First-principles data

crystal; space group; functional; remark; Pugh's ratio B/G; longitudinal speed of sound [km s⁻¹]; shear sound velocity [km s⁻¹]; Debye velocity [km s⁻¹]; TD [K]; glass limit of κ_lat [W/m·K]
MgZr₂Cu₂; P4/mbm; r²SCAN; metallic, and in good metals electrons carry most of the heat; 3.11; 4.96; 2.36; 2.65; 301; 0.78